compound; space group; method; remark; result
YZn₃Sb₃; P6₃/mmc, No. 194; SevenNet-0 (machine-learned potential); -; "elastic constant C44 12.70 GPa; Poisson's ratio (Hill average) 0.374; longitudinal speed of sound in a polycrystal 3.352 km/s; transverse speed of sound in a polycrystal 1.503 km/s; elastic Debye temperature 168.5 K"
CdZn₅S₄Te₂; P3m1, No. 156; DFT-PBEsol; -; "elastic constant C44 18.69 GPa; Poisson's ratio (Hill average) 0.326; longitudinal speed of sound in a polycrystal 4.335 km/s; transverse speed of sound in a polycrystal 2.204 km/s; elastic Debye temperature 259.5 K"
Rh₃Hg₂Sb; P3̄m1, No. 164; SevenNet-l3i5 (machine-learned potential); doubtful: the cell is unstable against strain in DFT; "elastic constant C44 13.30 GPa; Poisson's ratio (Hill average) 0.453; longitudinal speed of sound in a polycrystal 3.783 km/s; transverse speed of sound in a polycrystal 1.107 km/s; elastic Debye temperature 145.0 K"
Fr₂AsOClF₄; I4mm, No. 107; DFT-PBEsol; -; "elastic constant C44 3.74 GPa; highest zone-centre vibration of the computed cell 859.2 cm⁻¹; Poisson's ratio (Hill average) 0.311; longitudinal speed of sound in a polycrystal 1.973 km/s; transverse speed of sound in a polycrystal 1.032 km/s; elastic Debye temperature 119.7 K"